Calculated properties

amorphous SiO$_2$ slab bearing 4.1 OH per square nanometer of surface, band of the scissor of CH2 bonded to C and Si (one mode per cell) at the reacting site before the step O-H* + O-Si(nPr)Cl2* → (O)2Si(nPr)Cl* + HCl (earlier: Si(nPr)Cl3 binds at O-H and loses Cl as HCl), in-plane cell area of 1.5 nm² | rev-vdW-DF2 (remark: not checked against measurements; one small patch, and a learned potential made the glass) | per-cell infrared absorption intensity for light polarized normal to the surface 0.1 km/mol